amorphous HfO2 with 6.7 OH per nm², tricarbonyl(trimethylenemethane)ruthenium adsorbed on a full inhibitor layer of trimethoxy(propyl)silane (bound by Si(nPr)(OMe)3 + H* → SiC5H13O2* + CH4O; 2.5 per nm²), less one molecule per cell,, 1.19 nm² cell, gas at 10 Pa by transition-state theory on optB88-vdW//r2SCAN+rVV10 (remark: not checked against measurements; one patch of a glass that a learned potential made; with estimated vibrations) → log10 of the equilibrium site occupancy (fraction of sites) by the intact molecule at 250 °C, neglecting reactions -5.8
W(110) (clean surface), MoOCl4 adsorbed on a full inhibitor layer of (dimethylamino)trimethylsilane (bound by SiMe3(NMe2) → SiC5H14N* + ½ H2; 2.0 per nm²), 1.48 nm² periodic slab, gas held at 10 Pa by transition-state theory on rev-vdW-DF2//r2SCAN+rVV10 (remark: not checked against measurements; the inhibitors move aside, over an unknown barrier; with estimated vibrations) → log10 of the equilibrium site occupancy (fraction of sites) by the intact molecule at 400 °C, neglecting reactions 0.0
bare Co(0001), tetrakis(dimethylamido)hafnium adsorbed on a full inhibitor layer of 3-hexyne (bound by hexyne → C6H9* + ½ H2; 3.4 per nm²), less one molecule per cell,, 1.47 nm² cell, gas at 10 Pa by transition-state theory on rev-vdW-DF2//r2SCAN+rVV10 (remark: not checked against measurements; with estimated vibrations) → log10 of the equilibrium site occupancy (fraction of sites) by the intact molecule at 250 °C, neglecting reactions -9.3
Ru(0001) (clean surface), tricarbonyl(trimethylenemethane)ruthenium adsorbed on a full inhibitor layer of butylamine (bound by BuNH2 → C4H10N* + ½ H2; 2.5 per nm²), less one molecule per cell,, 1.57 nm² periodic slab, gas held at 10 Pa by transition-state theory on rev-vdW-DF2//r2SCAN+rVV10 (remark: not checked against measurements; with estimated vibrations) → log10 of the equilibrium site occupancy (fraction of sites) by the intact molecule at 250 °C, neglecting reactions 0.0
amorphous SiO2 with 4.1 OH per nm², carrying the product of O-H* + WF6 → O-WF5* + HF, H2 adsorbed, 1.45 nm² cell, gas at 10 Pa by transition-state theory on ωB97M-V//r2SCAN+rVV10 (remark: not checked against measurements; one patch of a glass that a learned potential made; the reference surface relaxed to a lower form; the slab has a lower form) → log10 of the equilibrium site occupancy (fraction of sites) by the intact molecule at 250 °C, neglecting reactions -7.6
clean TiN(100) surface, MoO2Cl2 adsorbed on a full inhibitor layer of acetic acid (bound by AcOH → C2H3O2* + ½ H2; 5.6 per nm²), 1.78 nm² periodic slab, gas held at 10 Pa by transition-state theory on rev-vdW-DF2//r2SCAN+rVV10 (remark: not checked against measurements; the adsorbed precursor is ionized, so this holds only at about one per cell; with estimated vibrations) → log10 of the equilibrium site occupancy (fraction of sites) by the intact molecule at 400 °C, neglecting reactions -8.8
Si₀.₅Ge₀.₅(100)(2×1) at 1 ML H coverage (one H on each dimer atom), SiH2Cl2 adsorbed, 1.22 nm² periodic slab, gas held at 10 Pa by transition-state theory on optB88-vdW//r2SCAN+rVV10 (remark: not checked against measurements; one random arrangement of the alloy) → log10 of the equilibrium site occupancy (fraction of sites) by the intact molecule at 250 °C, neglecting reactions -8.6
Mo(110) (clean surface), MoO2Cl2 adsorbed on a full inhibitor layer of thiophene (bound by thiophene → C4H4S*; 2.6 per nm²), 1.54 nm² periodic slab, gas held at 10 Pa by transition-state theory on optB88-vdW//r2SCAN+rVV10 (remark: not checked against measurements; with estimated vibrations) → log10 of the equilibrium site occupancy (fraction of sites) by the intact molecule at 400 °C, neglecting reactions -0.1
a-Si₃N₄ surface bearing 4.3 NH₂ groups and 4.3 NH groups per nm², tetrakis(dimethylamido)hafnium adsorbed on a full inhibitor layer of 1,2,4-triazole (bound by triazole + NH2* → C2H2N3* + NH3; 3.4 per nm²), 1.16 nm² periodic slab, gas held at 10 Pa by transition-state theory on ωB97M-V//r2SCAN+rVV10 (remark: not checked against measurements; one patch of a glass that a learned potential made; the slab has a lower form; with estimated vibrations) → log10 of the equilibrium site occupancy (fraction of sites) by the intact molecule at 250 °C, neglecting reactions -7.7
amorphous Al2O3 with 7.2 OH per nm², MoO2Cl2 adsorbed on a full inhibitor layer of (dimethylamino)trimethylsilane (bound by SiMe3(NMe2) + H* → SiC3H9* + C2H7N; 2.7 per nm²), less one molecule per cell,, 1.11 nm² cell, gas at 10 Pa by transition-state theory on HSE06-D3(BJ)//r2SCAN+rVV10 (remark: not checked against measurements; one patch of a glass that a learned potential made; the slab has a lower form; with estimated vibrations) → log10 of the equilibrium site occupancy (fraction of sites) by the intact molecule at 400 °C, neglecting reactions -1.4
bare Cu(111), (cyclopentadienyl)tris(dimethylamido)hafnium adsorbed on a full inhibitor layer of CF3COOH (bound by CF3COOH → C2O2F3* + ½ H2; 6.1 per nm²), less one molecule per cell,, 1.48 nm² cell, gas at 10 Pa by transition-state theory on r2SCAN+rVV10 (remark: not checked against measurements; the adsorbed precursor is ionized, so this holds only at about one per cell; with estimated vibrations) → log10 of the equilibrium site occupancy (fraction of sites) by the intact molecule at 250 °C, neglecting reactions -7.1